DFT results

With mBJ, we obtain for Cr on the Ga site in α-GaAgO2 (with 25% chromium) a theoretical widest gap near the Fermi level of 1.723 eV and a theoretical gap between filled and empty levels of 1.723 eV. Experiment gives undoped GaAgO2 (α, delafossite, R-3m) a band gap of 2.38 eV.

Calculations on a neutral Pd-on-In antisite in PdAu4In2 in Cmmm (28-atom cell) with r2SCAN yield a density of states within about 0.4 eV of the Fermi level of 0.344 states/eV per atom.